Simulation summary

Pd10SeS [P-1] | r²SCAN | average distance from S to its 8 nearest neighbors 2.522 Å